DFT results

[DFT-PBEsol] (101) U2O2Te surface in I4/mmm, 7.4 Å thick layer (remark: doubtful): work function = 2.45 eV
[vdW-DF2] BaLa2Co in R-3m, (11-20) surface, 8.1 Å film: work function = 2.98 eV
[rVV10] bismuth indium sulfide (BiInS3) in Cm: volume = 24.9 Å³ per atom
[DFT-r2SCAN] Mg4CuIn intermetallic in C2/c, (010) surface plane, 12.4 Å thick layer: surface energy = 0.62 J/m²
[SevenNet-l3i5 (machine-learned potential)] VRh3Ga2 in P4/mmm: shear modulus (Hill average) = 43.39 GPa, Young's modulus (Hill average) = 121.3 GPa, elastic constant C11 = 261.2 GPa, elastic constant C12 = 160.9 GPa, elastic constant C13 = 170.3 GPa, elastic constant C33 = 254.7 GPa
[HISS] Co2Al3 intermetallic in I4/mmm, (101) surface plane, 8.6 Å thick layer (remark: doubtful): work function = 4.18 eV
[DFT-r2SCAN] NiZnGa intermetallic in P42/mmc, neutral Ni_Ga center, 24 atoms per supercell: mean outward shift of the defect site's first shell of neighbours = -0.123 Å, largest shift of a host atom = 0.370 Å
[OFR2] barium zirconium oxide (Ba2Zr3O8) in C2/m (remark: doubtful): hole mass (harmonic mean over directions) = 2.819 m_e
[DFT-r2SCAN] LiH3Si2O6 in Fdd2: volume = 9.9 Å³ per atom
[HSE03] hafnium telluride (Hf5Te4) in I4/m, (110) surface plane, 7.5 Å thick layer: calculated band gap = 0.00 eV
[vdW-DF2] calcium yttrium telluride (CaY2Te3) in P-3m1: calculated band gap = 0.00 eV
[DFT-PBEsol] indium aluminum antimonide (In2Al3Sb5) in Imm2: longitudinal speed of sound in a polycrystal = 4.120 km/s, transverse speed of sound in a polycrystal = 2.283 km/s, elastic Debye temperature = 240.5 K
[DFT-PBEsol] zirconium gallium nitride (Zr2GaN) in P63/mmc, neutral v_Ga center, supercell size: 32 atoms, reference: pure elements (remark: doubtful): formation energy = 2.84 eV
[DFT-r2SCAN] lithium iridium oxide (Li4IrO4) in I4/m, (101) surface plane, 9.8 Å thick layer (remark: not the ground state; doubtful: two programs disagree under PBEsol): magnetic moment = 0.33 μB per atom
[DFT-PBEsol] Ba3Ni2RuIr3As6 in F222: density of states within about 0.4 eV of the Fermi level = 0.676 states/eV per atom, energy of mixing from BaRuIrAs2 and BaNiIrAs2 in the I-4m2 structure = -1.900 meV/atom
[DFT-r2SCAN] BaAlBO3F2 in P63/m, neutral v_Al center, 48 atoms per supercell: mean outward shift of the defect site's first shell of neighbours = 0.240 Å, largest shift of a host atom = 0.246 Å